First-principles data

At the DFT (r2SCAN) level, orthorhombic Ag2Al (space group Pnma, No. 62) shows an absorption cross section per unit volume of a small sphere in water from 400 to 700 nm of 17 μm²/μm³ and an absorption cross section per unit volume of a small sphere in water from 700 to 1350 nm of 3.6 μm²/μm³.